Calculated properties

Calculations on a Ga atom (bonded to 4 O; 2.23 Å from the defect) at interstitial H (charge -1; as H on metal; nearest metals Zn at 1.7 Å, Zn at 1.7 Å, Ga at 2.2 Å, In at 2.8 Å and In at 3.0 Å) in amorphous InGaZnO4 with r²SCAN (remark: not checked against measurements; a learned potential made the glass; usually not the lowest form at this charge; without the cell's charged background, about 0.2 eV higher per unit of positive charge; with the core hole its sign may differ) yield an initial-state gallium 1s core-electron binding energy minus its mean value in the film without defects of -0.48 eV and a Ga 1s binding energy shift in the initial-state approximation, relative to the same atom without the defect of -0.12 eV.